Simulation summary

Calculations on CuCoCa2O4 (Cmmm) with r2SCAN (remark: doubtful: the cell and its end members may not have kept one structure) yield an E_mix (ref. CaCuO2 and CaCoO2, both Cmmm) of -21.64 meV/atom.